Formula & Symmetry & Case & measured & Method & Remark & Result \\
\hline
Ga2Al3As5 & C2, No. 5 & - & - & r2SCAN & - & a-axis length 12.69 angstrom; lattice parameter b 5.674 angstrom; c-axis lattice parameter 8.971 angstrom \\
Sb2Se2Te & C2/m, No. 12 & - & - & r2SCAN+D3(BJ) & - & a-axis length 7.123 angstrom; lattice parameter b 4.109 angstrom; c-axis lattice parameter 10.12 angstrom; theoretical density 6.105 g/cm3; mean nearest-neighbor separation 2.872 angstrom; mean separation ⟨d⟩ between tellurium and its 6 closest neighbors 3.139 angstrom \\
PtAu & P4/nmm, No. 129 & - & - & r2SCAN & - & a-axis length 2.818 angstrom; c-axis lattice parameter 8.233 angstrom \\
Y3ScO6 & R-3, No. 148 & S-for-O substitution (site 2 of 2), sublattice concentration 1/24 & - & HSE06 & - & a-axis length 9.444 angstrom; c-axis lattice parameter 11.11 angstrom; mean dopant-site bond length (CN = 4) 2.622 angstrom; relative variation of the volume per atom 1.595 % \\
wurtzite InN & P6_3mc, No. 186 & - & a = 3.533, c = 5.692 Å & r2SCAN & - & a-axis length 3.548 angstrom; c-axis lattice parameter 5.721 angstrom \\
Cu2InAlS3Te & P1 & - & - & HSE06 & - & a-axis length 5.628 angstrom; lattice parameter b 5.622 angstrom; c-axis lattice parameter 6.853 angstrom; theoretical density 4.637 g/cm3; mean nearest-neighbor separation 2.356 angstrom; mean separation ⟨d⟩ between tellurium and its 4 closest neighbors 2.622 angstrom \\
Al2SSe2 & Imm2 & - & - & HSE06 & - & a-axis length 3.832 angstrom; lattice parameter b 11.41 angstrom; c-axis lattice parameter 5.613 angstrom; theoretical density 3.301 g/cm3; mean nearest-neighbor separation 2.282 angstrom; minimum nearest-neighbour distance 2.184 angstrom \\
Pt3In2 & P6_3/mmc, No. 194 & Cd-for-In substitution (site 2 of 3), sublattice concentration 1/16 & - & r2SCAN & - & a-axis length 5.606 angstrom; c-axis lattice parameter 13.86 angstrom; mean dopant-site bond length (CN = 6) 2.772 angstrom; relative variation of the volume per atom 0.029 % \\
LaYCu2 & Fm-3m & Ni substituting for Cu, 1 in 16 & - & r2SCAN & - & a-axis length 7.112 angstrom; mean dopant-site bond length (CN = 8) 3.032 angstrom; relative variation of the volume per atom -0.440 % \\
FeIr3 & Pm-3m, No. 221 & Pt-for-Ir substitution, 4.17% Pt substitution & - & PBEsol & doubtful & a-axis length 3.771 angstrom; mean dopant-site bond length (CN = 12) 2.685 angstrom; relative variation of the volume per atom 2.019 % \\
YB & R-3m & - & - & r2SCAN & - & a-axis length 3.347 angstrom; c-axis lattice parameter 21.32 angstrom \\
L12 PtNi3 & Pm-3m & Hf substituting for Ni, 1 in 24 & - & PBEsol & - & a-axis length 3.627 angstrom; mean dopant-site bond length (CN = 12) 2.625 angstrom; relative variation of the volume per atom 2.226 % \\
Zr3Pt2PdZn3 & P31m, No. 157 & Hg-for-Zn substitution, sublattice concentration 1/9 & - & r2SCAN & - & a-axis length 7.255 angstrom; c-axis lattice parameter 3.459 angstrom; mean dopant-site bond length (CN = 4) 2.789 angstrom; relative variation of the volume per atom 0.944 % \\
LiCuAl2Se4 & I-42m, No. 121 & Cd-for-Al substitution, sublattice concentration 1/8 & - & r2SCAN & - & a-axis length 5.551 angstrom; c-axis lattice parameter 11.69 angstrom; mean dopant-site bond length (CN = 4) 2.613 angstrom; relative variation of the volume per atom 1.888 % \\
KH4F5 & C2/c & Mg substituting for K, 1 in 4 & - & r2SCAN & - & a-axis length 8.547 angstrom; lattice parameter b 12.75 angstrom; c-axis lattice parameter 6.055 angstrom; mean dopant-site bond length (CN = 8) 2.216 angstrom; relative variation of the volume per atom -5.976 % \\
Ni4Cu3Al & I4/mmm, No. 139 & - & - & r2SCAN & - & a-axis length 3.636 angstrom; c-axis lattice parameter 13.37 angstrom; theoretical density 8.498 g/cm3; mean nearest-neighbor separation 2.468 angstrom; minimum nearest-neighbour distance 2.468 angstrom \\
Ag2SiTe3 & Cm, No. 8 & Hg-for-Ag substitution, sublattice concentration 1/12 & - & r2SCAN & - & a-axis length 7.689 angstrom; lattice parameter b 13.14 angstrom; c-axis lattice parameter 7.328 angstrom; mean dopant-site bond length (CN = 4) 2.874 angstrom; relative variation of the volume per atom 1.129 % \\
PtAu3 & Pmm2, No. 25 & - & - & r2SCAN & - & a-axis length 2.840 angstrom; lattice parameter b 4.825 angstrom; c-axis lattice parameter 4.943 angstrom \\
ZrGeO4 & C2/c, No. 15 & Cu-for-Zr substitution, sublattice concentration 1/4 & - & r2SCAN & - & a-axis length 6.898 angstrom; lattice parameter b 10.71 angstrom; c-axis lattice parameter 4.797 angstrom; mean dopant-site bond length (CN = 8) 2.249 angstrom; relative variation of the volume per atom -0.264 % \\
KReBr6 & R-3, No. 148 & - & - & r2SCAN & - & a-axis length 6.985 angstrom; c-axis lattice parameter 18.97 angstrom \\
MgCdZn4S6 & P3m1 & - & - & r2SCAN & - & a-axis length 3.890 angstrom; c-axis lattice parameter 19.21 angstrom \\
Mg2Zn2STe3 & Pm, No. 6 & As-for-S substitution, sublattice concentration 1/4 & - & r2SCAN & - & a-axis length 7.056 angstrom; lattice parameter b 4.297 angstrom; c-axis lattice parameter 7.559 angstrom; mean dopant-site bond length (CN = 4) 2.477 angstrom; relative variation of the volume per atom 0.776 % \\
Sc3Co2Zn & P4/mmm, No. 123 & - & - & PBEsol & - & a-axis length 3.093 angstrom; c-axis lattice parameter 9.842 angstrom; theoretical density 5.611 g/cm3; mean nearest-neighbor separation 2.693 angstrom; minimum nearest-neighbour distance 2.649 angstrom \\
HfTaSSe3 & P3m1, No. 156 & - & - & r2SCAN+D3(BJ) & - & a-axis length 3.590 angstrom; c-axis lattice parameter 12.27 angstrom \\
V3Cr3Ge2 & R32, No. 155 & - & - & r2SCAN & - & a-axis length 6.544 angstrom; c-axis lattice parameter 8.031 angstrom; theoretical density 7.593 g/cm3; mean nearest-neighbor separation 2.383 angstrom; mean separation ⟨d⟩ between vanadium and its 14 closest neighbors 2.691 angstrom \\
AuAg2In & I-4m2, No. 119 & Sn-for-In substitution, sublattice concentration 1/8 & - & r2SCAN & doubtful: the k-mesh, or the interpolation on it, may be too coarse & a-axis length 4.194 angstrom; c-axis lattice parameter 8.375 angstrom \\
ZnIn2SiO6 & R-3 & Ga substituting for Zn, 1 in 4 & - & r2SCAN & - & a-axis length 5.277 angstrom; c-axis lattice parameter 12.92 angstrom; mean dopant-site bond length (CN = 6) 2.029 angstrom; relative variation of the volume per atom -0.220 % \\
CoSb2-type IrN2 & - & Te-for-Ir substitution, sublattice concentration 1/16 & - & r2SCAN & - & a-axis length 4.862 angstrom; lattice parameter b 4.903 angstrom; c-axis lattice parameter 4.894 angstrom; mean dopant-site bond length (CN = 6) 2.140 angstrom; relative variation of the volume per atom 1.778 % \\
Ca8As5S & I-4, No. 82 & Sb-for-As substitution (site 2 of 2), sublattice concentration 1/10 & - & r2SCAN & - & a-axis length 8.894 angstrom; c-axis lattice parameter 8.990 angstrom; mean dopant-site bond length (CN = 8) 3.180 angstrom; relative variation of the volume per atom 1.798 % \\
rutile VO2 & - & Br-for-O substitution, sublattice concentration 1/16 & - & r2SCAN & - & a-axis length 4.801 angstrom; c-axis lattice parameter 2.882 angstrom; mean dopant-site bond length (CN = 3) 2.497 angstrom; relative variation of the volume per atom 12.64 % \\
Cd4Zn4S3Se5 & P3m1, No. 156 & - & - & r2SCAN & - & a-axis length 4.084 angstrom; c-axis lattice parameter 27.08 angstrom \\
Ga5AlN5P & Cm & - & - & r2SCAN & - & a-axis length 12.14 angstrom; lattice parameter b 3.277 angstrom; c-axis lattice parameter 7.803 angstrom \\